formula  symmetry  case  functional  remark  result
Bi1 Cu6 Sb1 Se8  Amm2  (001) biaxial strain, ε = +3.6%  DFT-r2SCAN  -  unit-cell edge length a 8.434 Å; unit-cell parameter b 8.344 Å; unit-cell parameter c 10.70 Å; mass density 5.928 g/cm3; mean nearest-neighbour (NN) spacing 2.443 Å; shortest Sb–neighbor distance in the first coordination shell 2.661 Å
P1 Sb2 Sr3  P6̄2m  under +1.2% shear between [11̄00] and [112̄0]  DFT-r2SCAN  -  E_strained − E_unstrained 0.301 meV atom⁻¹; tangential stress 0.234 GPa
Au1 O2 Y1  P6₃/mmc  uniaxial strain ε = +3% along [112̄0]  HSE06@PBE  -  theoretical direct band gap 3.401 eV
SNF3  Pnma  at 2 GPa  HSE06+D3  -  theoretical direct band gap 6.393 eV
Ba1 Ir1 La2  R3̄m  -  PET-OMat-S (machine-learned potential)  -  Hill shear modulus 8.93 GPa; isotropic Young's modulus in the Voigt–Reuss–Hill (VRH) scheme 23.11 GPa; elastic stiffness coefficient c11 47.76 GPa; elastic stiffness coefficient c12 15.05 GPa; elastic stiffness coefficient c13 8.74 GPa; elastic stiffness coefficient c33 21.88 GPa
silver aluminum selenide (AgAlSe₂)  Amm2  -  DFT-r2SCAN  -  mean density of states in a window of roughly ±0.4 eV centred on E_F 0.133 states/eV per atom
Mo1 Nb2 O8  Cmm2  (001) biaxial strain, ε = +1%  DFT-r2SCAN  doubtful: two programs disagree under PBEsol  E_strained − E_unstrained 3.914 meV atom⁻¹
Co4 Hf3 V1  P4/mmm  -  DFT-PBEsol  -  net magnetic moment μ 0.5 Bohr magnetons per atom